Calculated properties

crystal, symmetry, theory, maximum ρλ over the transport axes [×10⁻¹⁶ Ω m²]
Co2N, Pbcn, DFT (r2SCAN), 22.5